First-principles data

1. BaMgAu2Ga (I-4m2), neutral Mg-on-Au antisite, 25-atom cell: DFT-LDA density of states N(E) averaged over approximately E_F ± 0.4 eV 0.549 states/eV per atom
2. VPt2S6 (#164): r2SCAN+rVV10 density of states N(E) averaged over approximately E_F ± 0.4 eV 0.316 states/eV per atom, spin polarization near the Fermi level 72.81 %, max. atomic spin moment m_s 1.337 Bohr magnetons
3. Ca2MgInO (#123): r2SCAN+D3(BJ) density of states N(E) averaged over approximately E_F ± 0.4 eV 0.289 states/eV per atom
4. MgRh2NiC (#123), neutral missing Mg atom, 30 atoms per supercell: r2SCAN meta-GGA density of states N(E) averaged over approximately E_F ± 0.4 eV 0.584 states/eV per atom
5. YPd5Ga (#123), substitutional Sn on the Ga site, site fraction 1/4: r2SCAN meta-GGA density of states N(E) averaged over approximately E_F ± 0.4 eV 0.307 states/eV per atom
6. RuNiAl12 (#38), neutral Ru interstitial, 28 atoms per supercell: DFT (PBEsol) density of states N(E) averaged over approximately E_F ± 0.4 eV 0.380 states/eV per atom
7. InCr3VTe8 (#160), neutral Cr on the Te site (next to 2 Cr and 1 V), 26 atoms per supercell: r2SCAN meta-GGA density of states N(E) averaged over approximately E_F ± 0.4 eV 0.280 states/eV per atom, spin polarization near the Fermi level 92.45 %, net spin magnetization integrated over the cell 27.96 Bohr magnetons, max. atomic spin moment m_s 4.053 Bohr magnetons
8. Sc3S4 (#2), substitutional Se on the S site (4-fold site), site fraction 1/16: r2SCAN meta-GGA density of states N(E) averaged over approximately E_F ± 0.4 eV 0.304 states/eV per atom
9. HfZrC2 (#156): OFR2 density of states N(E) averaged over approximately E_F ± 0.4 eV 0.146 states/eV per atom
10. Ca3RhZn3 (#2): DFT (PBEsol) density of states N(E) averaged over approximately E_F ± 0.4 eV 0.600 states/eV per atom
11. Y4SiGeTe2 (#10), substitutional Bi on the Te site (site 1 of 2), site fraction 1/8: DFT (PBEsol) density of states N(E) averaged over approximately E_F ± 0.4 eV 0.342 states/eV per atom
12. Ca2AgIn8 (#123): HSE06 hybrid DFT density of states N(E) averaged over approximately E_F ± 0.4 eV 0.374 states/eV per atom